* BaCa4Pt2In [I4/mcm], pair: Ba Ca: a learned potential, in random cells that it relaxed and DFT didn't MLIP ordering energy (MLIP-relaxed cells, no DFT relaxation) -21 meV/atom